compound & case & method & remark & result \\
\hline
Ta$_2$O$_5$ glass & one Kr atom, at one cell's bottleneck, in a ring of 6 Ta and 6 O atoms, centred 1.67 Å from the nearest atom of the undisturbed glass, closest contact Kr to O 2.55 Å & transition-state theory on r2SCAN+rVV10 & not checked against measurements; a learned potential made the glass; bonds of the glass change; the energy may include a settling of the glass; uncertain by an order of magnitude or more; a real film may be far more permeable & log10 permeability coefficient (mol m⁻¹ s⁻¹ Pa⁻¹) for that cell at 25 °C, dilute gas -72.9; log10 permeability coefficient (mol m⁻¹ s⁻¹ Pa⁻¹) for that cell at 200 °C, dilute gas -51.3; log10 permeability coefficient (mol m⁻¹ s⁻¹ Pa⁻¹) for that cell at 400 °C, dilute gas -40.4 \\
In$_2$O$_3$ glass & one H2 molecule, at one cell's bottleneck, in a ring of 3 In and 3 O atoms, centred 1.81 Å from the nearest atom of the undisturbed glass, closest contact H to O 1.71 Å & transition-state theory on r2SCAN+rVV10 & not checked against measurements; a learned potential made the glass; for the intact gas, which may also react with the glass; the barrier is only a lower bound for its path; uncertain by an order of magnitude or more; a real film may be far more permeable & log10 permeability coefficient (mol m⁻¹ s⁻¹ Pa⁻¹) for that cell at 25 °C, dilute gas -57.0; log10 permeability coefficient (mol m⁻¹ s⁻¹ Pa⁻¹) for that cell at 200 °C, dilute gas -41.1; log10 permeability coefficient (mol m⁻¹ s⁻¹ Pa⁻¹) for that cell at 400 °C, dilute gas -33.0 \\
CaMgSi$_2$O$_6$ glass & one H2 molecule, at one cell's bottleneck, in a ring of 4 Ca, 1 Mg, 1 Si and 6 O atoms, centred 1.93 Å from the nearest atom of the undisturbed glass, closest contact H to O 2.01 Å & transition-state theory on r2SCAN+rVV10 & not checked against measurements; a learned potential made the glass; uncertain by an order of magnitude or more; a real film may be far more permeable & log10 permeability coefficient (mol m⁻¹ s⁻¹ Pa⁻¹) for that cell at 25 °C, dilute gas -29.4; log10 permeability coefficient (mol m⁻¹ s⁻¹ Pa⁻¹) for that cell at 200 °C, dilute gas -23.6; log10 permeability coefficient (mol m⁻¹ s⁻¹ Pa⁻¹) for that cell at 400 °C, dilute gas -20.7; log10 permeability coefficient (mol m⁻¹ s⁻¹ Pa⁻¹) for that cell at 900 °C, dilute gas -17.6 \\
Ga$_2$O$_3$ glass & one triplet O2 molecule, at one cell's bottleneck, centred 1.44 Å from the nearest atom of the undisturbed glass, closest contact O to Ga 2.16 Å & transition-state theory on r2SCAN+rVV10 & not checked against measurements; a learned potential made the glass; bonds of the glass change; the search can miss sites where the gas takes an electron or reacts; the gas only turns or shifts at the saddle; the gas is partly an ion, which semilocal DFT favours; some of the gas's spin passes to the glass; the barrier is only a lower bound for its path; a lower path may be missing; uncertain by an order of magnitude or more; a real film may be far more permeable & log10 permeability coefficient (mol m⁻¹ s⁻¹ Pa⁻¹) for that cell at 25 °C, dilute gas -75.2; log10 permeability coefficient (mol m⁻¹ s⁻¹ Pa⁻¹) for that cell at 200 °C, dilute gas -53.1; log10 permeability coefficient (mol m⁻¹ s⁻¹ Pa⁻¹) for that cell at 400 °C, dilute gas -41.9 \\